DFT results

1. CuSiO$_{2}$F$_{2}$ (Cmcm, no. 63): a learned potential, which relaxed it where DFT didn't MLIP-relaxed volume 11.79 Å³ per atom, formation energy of the structure optimised solely with a machine-learnt potential -2.507 eV atom⁻¹, MLIP E$_{hull}$ (MLIP-relaxed structure) 8 meV atom⁻¹
2. Cr$_{2}$Ir$_{3}$Cu$_{3}$ (P$\bar{6}$m2, no. 187): a learned potential, which relaxed it where DFT didn't MLIP-relaxed volume 12.77 Å³ per atom, formation energy of the structure optimised solely with a machine-learnt potential -0.086 eV atom⁻¹, MLIP E$_{hull}$ (MLIP-relaxed structure) 59 meV atom⁻¹
3. Li2AlTaO5 (P4/nmm): the learned potential PET-MAD, at its own relaxed structure and not DFT's MLIP-relaxed volume 10.81 Å³ per atom, formation energy of the structure optimised solely with a machine-learnt potential -2.912 eV atom⁻¹, MLIP E$_{hull}$ (MLIP-relaxed structure) 51 meV atom⁻¹
4. KLaVO4 (P4/nmm): a learned potential, which relaxed it where DFT didn't MLIP-relaxed volume 13.68 Å³ per atom, formation energy of the structure optimised solely with a machine-learnt potential -2.966 eV atom⁻¹, MLIP E$_{hull}$ (MLIP-relaxed structure) 13 meV atom⁻¹
5. Li$_{3}$SrCo$_{2}$Ga$_{6}$ (P6/mmm, no. 191): a learned potential, which relaxed it where DFT didn't MLIP-relaxed volume 15.59 Å³ per atom, formation energy of the structure optimised solely with a machine-learnt potential -0.259 eV atom⁻¹, MLIP E$_{hull}$ (MLIP-relaxed structure) 122 meV atom⁻¹
6. BaHgGeTe$_{4}$ (I$\bar{4}$, no. 82): a learned potential, which relaxed it where DFT didn't MLIP-relaxed volume 35.05 Å³ per atom, formation energy of the structure optimised solely with a machine-learnt potential -0.679 eV atom⁻¹, MLIP E$_{hull}$ (MLIP-relaxed structure) 36 meV atom⁻¹
7. Cs$_{2}$CrSe$_{2}$ (Ibam, no. 72): a learned potential, which relaxed it where DFT didn't MLIP-relaxed volume 35.39 Å³ per atom, formation energy of the structure optimised solely with a machine-learnt potential -1.039 eV atom⁻¹, MLIP E$_{hull}$ (MLIP-relaxed structure) 2 meV atom⁻¹
8. NdRh6TlB2 (Fm-3m): the learned potential PET-OMat, at its own relaxed structure and not DFT's MLIP-relaxed volume 14.97 Å³ per atom, formation energy of the structure optimised solely with a machine-learnt potential -0.412 eV atom⁻¹, MLIP E$_{hull}$ (MLIP-relaxed structure) 26 meV atom⁻¹
9. As4S5Br2 (P1): a learned potential, which relaxed it where DFT didn't MLIP-relaxed volume 28.32 Å³ per atom, formation energy of the structure optimised solely with a machine-learnt potential -0.083 eV atom⁻¹, MLIP E$_{hull}$ (MLIP-relaxed structure) 178 meV atom⁻¹
10. γ-Fe2SiO4 (Fd-3m): the learned potential PET-OMATPES, at its own relaxed structure and not DFT's MLIP-relaxed volume 9.80 Å³ per atom, formation energy of the structure optimised solely with a machine-learnt potential -2.022 eV atom⁻¹, MLIP E$_{hull}$ (MLIP-relaxed structure) 20 meV atom⁻¹
11. Sc$_{2}$Pt$_{6}$Al$_{7}$ (R$\bar{3}$, no. 148): a learned potential, which relaxed it where DFT didn't MLIP-relaxed volume 16.76 Å³ per atom, formation energy of the structure optimised solely with a machine-learnt potential -1.023 eV atom⁻¹, MLIP E$_{hull}$ (MLIP-relaxed structure) 71 meV atom⁻¹
12. BFO (P2/c, no. 13): the learned potential PET-OMATPES, at its own relaxed structure and not DFT's MLIP-relaxed volume 17.28 Å³ per atom, formation energy of the structure optimised solely with a machine-learnt potential -1.341 eV atom⁻¹, MLIP E$_{hull}$ (MLIP-relaxed structure) 89 meV atom⁻¹
13. Na$_{2}$Fe$_{5}$O$_{8}$ (P2/m, no. 10): a learned potential, which relaxed it where DFT didn't MLIP-relaxed volume 10.52 Å³ per atom, formation energy of the structure optimised solely with a machine-learnt potential -1.721 eV atom⁻¹, MLIP E$_{hull}$ (MLIP-relaxed structure) 55 meV atom⁻¹
14. Sr2MnH7 (P42nm): the learned potential PET-OMATPES, at its own relaxed structure and not DFT's MLIP-relaxed volume 11.19 Å³ per atom, formation energy of the structure optimised solely with a machine-learnt potential -0.436 eV atom⁻¹, MLIP E$_{hull}$ (MLIP-relaxed structure) 36 meV atom⁻¹
15. LiTbAl$_{6}$ (Fm$\bar{3}$m, no. 225): a learned potential, which relaxed it where DFT didn't MLIP-relaxed volume 17.93 Å³ per atom, formation energy of the structure optimised solely with a machine-learnt potential -0.239 eV atom⁻¹, MLIP E$_{hull}$ (MLIP-relaxed structure) 42 meV atom⁻¹
16. BaMnBeAs$_{2}$ (I$\bar{4}$m2, no. 119): a learned potential, which relaxed it where DFT didn't MLIP-relaxed volume 21.65 Å³ per atom, formation energy of the structure optimised solely with a machine-learnt potential -0.763 eV atom⁻¹, MLIP E$_{hull}$ (MLIP-relaxed structure) 48 meV atom⁻¹
17. Mn$_{2}$TiO$_{6}$ (P1, no. 1): a learned potential, which relaxed it where DFT didn't MLIP-relaxed volume 9.67 Å³ per atom, formation energy of the structure optimised solely with a machine-learnt potential -2.271 eV atom⁻¹, MLIP E$_{hull}$ (MLIP-relaxed structure) 39 meV atom⁻¹
18. RhBC$_{4}$N$_{4}$ (Cmcm, no. 63): a learned potential, which relaxed it where DFT didn't MLIP-relaxed volume 13.13 Å³ per atom, formation energy of the structure optimised solely with a machine-learnt potential 0.232 eV atom⁻¹, MLIP E$_{hull}$ (MLIP-relaxed structure) 512 meV atom⁻¹
19. KMnNi$_{2}$P$_{2}$ (P$\bar{3}$m1, no. 164): a learned potential, which relaxed it where DFT didn't MLIP-relaxed volume 16.66 Å³ per atom, formation energy of the structure optimised solely with a machine-learnt potential -0.512 eV atom⁻¹, MLIP E$_{hull}$ (MLIP-relaxed structure) 36 meV atom⁻¹
20. Li8Bi2O7 (P2): a learned potential, which relaxed it where DFT didn't MLIP-relaxed volume 12.24 Å³ per atom, formation energy of the structure optimised solely with a machine-learnt potential -1.767 eV atom⁻¹, MLIP E$_{hull}$ (MLIP-relaxed structure) 105 meV atom⁻¹
21. TiSiP (Pnma): the learned potential PET-MAD, at its own relaxed structure and not DFT's MLIP-relaxed volume 14.52 Å³ per atom, formation energy of the structure optimised solely with a machine-learnt potential -0.745 eV atom⁻¹, MLIP E$_{hull}$ (MLIP-relaxed structure) 134 meV atom⁻¹
22. K2Cu2O3 (Fmmm): the learned potential PET-MAD, at its own relaxed structure and not DFT's MLIP-relaxed volume 15.63 Å³ per atom, formation energy of the structure optimised solely with a machine-learnt potential -0.977 eV atom⁻¹, MLIP E$_{hull}$ (MLIP-relaxed structure) 163 meV atom⁻¹
23. GdZr$_{4}$C$_{4}$N (P4/nmm, no. 129): the learned potential PET-OMATPES, at its own relaxed structure and not DFT's MLIP-relaxed volume 13.53 Å³ per atom, formation energy of the structure optimised solely with a machine-learnt potential -1.141 eV atom⁻¹, MLIP E$_{hull}$ (MLIP-relaxed structure) 33 meV atom⁻¹
24. Ir$_{2}$BeSi (R$\bar{3}$m, no. 166): a learned potential, which relaxed it where DFT didn't MLIP-relaxed volume 11.79 Å³ per atom, formation energy of the structure optimised solely with a machine-learnt potential -0.614 eV atom⁻¹, MLIP E$_{hull}$ (MLIP-relaxed structure) 89 meV atom⁻¹
25. Na2WO4 (I-42m): a learned potential, which relaxed it where DFT didn't MLIP-relaxed volume 18.73 Å³ per atom, formation energy of the structure optimised solely with a machine-learnt potential -2.221 eV atom⁻¹, MLIP E$_{hull}$ (MLIP-relaxed structure) 86 meV atom⁻¹
26. ScPtH (P$\bar{6}$m2, no. 187): a learned potential, which relaxed it where DFT didn't MLIP-relaxed volume 13.50 Å³ per atom, formation energy of the structure optimised solely with a machine-learnt potential -0.489 eV atom⁻¹, MLIP E$_{hull}$ (MLIP-relaxed structure) 451 meV atom⁻¹
27. NaCuFe$_{2}$O$_{4}$ (P2$_{1}$, no. 4): a learned potential, which relaxed it where DFT didn't MLIP-relaxed volume 12.52 Å³ per atom, formation energy of the structure optimised solely with a machine-learnt potential -1.480 eV atom⁻¹, MLIP E$_{hull}$ (MLIP-relaxed structure) 96 meV atom⁻¹
28. Zr2Ti4Ni7 (R-3m): the learned potential PET-OMATPES, at its own relaxed structure and not DFT's MLIP-relaxed volume 13.64 Å³ per atom, formation energy of the structure optimised solely with a machine-learnt potential -0.357 eV atom⁻¹, MLIP E$_{hull}$ (MLIP-relaxed structure) 71 meV atom⁻¹
29. Li$_{3}$FePtO$_{5}$ (P2$_{1}$/m, no. 11): a learned potential, which relaxed it where DFT didn't MLIP-relaxed volume 9.18 Å³ per atom, formation energy of the structure optimised solely with a machine-learnt potential -1.671 eV atom⁻¹, MLIP E$_{hull}$ (MLIP-relaxed structure) 49 meV atom⁻¹
30. Na$_{2}$C$_{3}$O$_{7}$ (P2$_{1}$, no. 4): a learned potential, which relaxed it where DFT didn't MLIP-relaxed volume 13.46 Å³ per atom, formation energy of the structure optimised solely with a machine-learnt potential -1.675 eV atom⁻¹, MLIP E$_{hull}$ (MLIP-relaxed structure) 44 meV atom⁻¹
31. Lu$_{5}$IrSn$_{4}$ (P4/mcc, no. 124): a learned potential, which relaxed it where DFT didn't MLIP-relaxed volume 24.67 Å³ per atom, formation energy of the structure optimised solely with a machine-learnt potential -0.648 eV atom⁻¹, MLIP E$_{hull}$ (MLIP-relaxed structure) 169 meV atom⁻¹
32. Eu$_{2}$Ni$_{3}$Ir (P6$_{3}$/mmc, no. 194): the learned potential PET-OMATPES, at its own relaxed structure and not DFT's MLIP-relaxed volume 16.44 Å³ per atom, formation energy of the structure optimised solely with a machine-learnt potential -0.285 eV atom⁻¹, MLIP E$_{hull}$ (MLIP-relaxed structure) 5 meV atom⁻¹